Simulation summary

When Ca₃La₃As₂PS₃ (space group Cm, No. 8) is calculated with AM05, the energy relative to the composition-weighted average of CaLaAsS and CaLaPS in their R3m forms is 0.859 meV per atom.